Calculated properties

hydroxylated bixbyite In2O3(111) surface with a bridging OH density of 3.4 nm⁻², reaction O-SnCl3* + H2O → O-SnCl2(OH)* + HCl (co-reactant's ligand exchange; following O-H* + SnCl4 → O-SnCl3* + HCl; the grafted Sn is bonded to one O and one OH of the surface), surface cell area 1.78 nm² by r2SCAN+rVV10 -> zero-point vibrational energy (ZPVE) correction to the adsorption energy of the reactant before it reacts 0.11 eV, change in zero-point energy from the separated reactants to the separated products -0.05 eV
bare (-111)-oriented monoclinic ZrO2 surface, etch step SF4(g) → F (on 1 Zr) + SF3 (on 1 O and 2 Zr) (SF4 breaking its S-F bond), 1.33 nm² supercell by r2SCAN+rVV10 -> zero-point vibrational energy (ZPVE) correction to the pre-reaction adsorption energy 0.02 eV, ZPE correction to ΔE_rxn (product relative to separated reactants) 0.03 eV